Crystal & Case & Functional & Ionization potential (IP) [eV] \\
\hline
sinoite (Si$_{2}$N$_{2}$O) & (110)-oriented surface, slab thickness = 14.1 Å & PBE0 & 8.03 \\